{"formula": "a-InGaZnO₄ (low density, 4.75 g/cc)", "case": "In atom (bonded to 5 O; 3.91 Å from the defect) at an O vacancy (charge +2; the missing O was bonded to 3 In; nearest metals In at 2.3 Å, In at 2.5 Å, In at 2.7 Å, Ga at 3.2 Å and Ga at 3.6 Å)", "xc": "DFT (r2SCAN)", "remark": "not checked against measurements; a learned potential made the glass; without the cell's charged background, about 0.2 eV higher per unit of positive charge; with the core hole its sign may differ", "initial-state In 1s binding-energy shift (relative to its element's mean in the defect-free film) [eV]": 0.86, "initial-state In 1s binding-energy shift (relative to the same atom without the defect) [eV]": 0.78}